Simulation summary

formula & space group & system & functional & result \\
\hline
ZrRuZn11 intermetallic & C2/m & 99Ru Mössbauer effect & DFT (r2SCAN) & ruthenium isomer shift referenced to metallic ruthenium -0.43 mm/s; electric quadrupole interaction parameter eQV_zz for ruthenium 0.22 mm/s; main component Vzz of the EFG tensor at Ru 2.79 ×10²¹ V/m²; asymmetry parameter of the electric field gradient at Ru 0.18 \\
Ca4RuSn intermetallic & C2/c & 99Ru Mössbauer effect & DFT (r2SCAN) & ruthenium isomer shift referenced to metallic ruthenium 0.03 mm/s; electric quadrupole interaction parameter eQV_zz for ruthenium -0.08 mm/s; main component Vzz of the EFG tensor at Ru -1.08 ×10²¹ V/m²; asymmetry parameter of the electric field gradient at Ru 0.71 \\
BaRuZn2Ga intermetallic & P4/mmm & 99Ru Mössbauer effect & DFT (r2SCAN) & ruthenium isomer shift referenced to metallic ruthenium -0.26 mm/s; electric quadrupole interaction parameter eQV_zz for ruthenium 0.03 mm/s; main component Vzz of the EFG tensor at Ru 0.43 ×10²¹ V/m²; asymmetry parameter of the electric field gradient at Ru 0.00 \\
Na4RuH6 & R-3c & 99Ru Mössbauer spectrum & DFT (r2SCAN) & ruthenium isomer shift referenced to metallic ruthenium -0.36 mm/s; electric quadrupole interaction parameter eQV_zz for ruthenium 0.08 mm/s; main component Vzz of the EFG tensor at Ru 1.04 ×10²¹ V/m²; asymmetry parameter of the electric field gradient at Ru 0.00 \\
TaRu2Pd intermetallic & P4/mmm & 99Ru Mössbauer effect & DFT (r2SCAN) & ruthenium isomer shift referenced to metallic ruthenium -0.06 mm/s; electric quadrupole interaction parameter eQV_zz for ruthenium -0.08 mm/s; main component Vzz of the EFG tensor at Ru -1.08 ×10²¹ V/m²; asymmetry parameter of the electric field gradient at Ru 0.73 \\
ScTaRuIr intermetallic & F-43m & 99Ru Mössbauer effect & DFT (r2SCAN) & ruthenium isomer shift referenced to metallic ruthenium -0.15 mm/s; electric quadrupole interaction parameter eQV_zz for ruthenium 0.00 mm/s \\
lanthanum nickel ruthenium boride (LaNi2RuB) & P4/mmm & 99Ru Mössbauer effect & DFT (r2SCAN) & ruthenium isomer shift referenced to metallic ruthenium -0.39 mm/s; electric quadrupole interaction parameter eQV_zz for ruthenium -0.58 mm/s; main component Vzz of the EFG tensor at Ru -7.48 ×10²¹ V/m²; asymmetry parameter of the electric field gradient at Ru 0.00 \\
lanthanum ruthenium silicide (La3Ru2Si4) & C2/m & 99Ru Mössbauer effect & DFT (r2SCAN) & ruthenium isomer shift referenced to metallic ruthenium -0.26 mm/s; electric quadrupole interaction parameter eQV_zz for ruthenium 0.17 mm/s; main component Vzz of the EFG tensor at Ru 2.16 ×10²¹ V/m²; asymmetry parameter of the electric field gradient at Ru 0.94 \\